Computed values

Compound	Space group	System	Method	Remark	Result
Fr₃OI	P6₃/mmc, No. 194	(101̄0) surface, d_slab = 7.0 Å	r2SCAN	-	surface energy per unit area 0.09 J/m2
Cs₂LiAlCl₆	P3̄m1, No. 164	tin at the aluminum position, Sn doping level: 16.7%	r2SCAN	-	net spin magnetisation per cell 1 μB; largest on-site spin moment 0.306 μB
Fe₂Pd₆Cu	Fmmm, No. 69	(010) surface, d_slab = 10.9 Å	HSE06	doubtful: it includes the strain energy of another functional's geometry	surface energy per unit area 1.27 J/m2
ordered Sc₀.₅In₀.₅N	R3m, No. 160	sulfur at the nitrogen position (site 2 of 8), on 1 of 24 sublattice sites	LDA	doubtful: it includes the strain energy of another functional's geometry	substitution energy E_sub 1.11 eV
Sc₃C₂	R3̄c, No. 167	lutetium at the scandium position, on 1 of 18 sublattice sites	r2SCAN+SOC	doubtful: it includes the strain energy of another functional's geometry	substitution energy E_sub 0.22 eV
TiAl₅	C2/m, No. 12	(010) surface, d_slab = 12.8 Å	HSE06	-	workfunction 3.92 eV
LuOBr (lutetium oxybromide)	R3̄m, No. 166	freestanding sheet, 2-layer slab	LDA	-	electron affinity χ 3.69 eV
K2CoS2	Ibam	Rb substituting for K, 1 in 12	PET-OMat-S+D3(BJ) (machine-learned potential)	not the ground state	substitution energy E_sub 0.11 eV